formula, symmetry, functional, energy of formation [eV per atom], lab value
sodium iodide (NaI), "F-43m, #216", PBE, -1.23, NaI (Fm-3m): formation enthalpy = -287.8 kJ/mol (298 K)
TaNb2Os4Ir, Cmmm, r2SCAN, -0.27, -
Cl6 K1 Rb1 Tc2, "Fm-3m, #225", r2SCAN, -1.25, -
Cl1 Nb1 Te1, "R3m, #160", r²SCAN+rVV10, -1.02, -
Cl5 Cs3 Mn1, "I4/mcm, #140", r²SCAN+U, -2.09, -
La1 Li1 O6 Ti2, "R3, #146", r2SCAN, -3.32, -
F3 Na3 Ni2 O8 S2, "Fmm2, #42", r2SCAN, -1.95, -
Ag2 In1 Lu2, "P4/mbm, #127", PBE, -0.34, -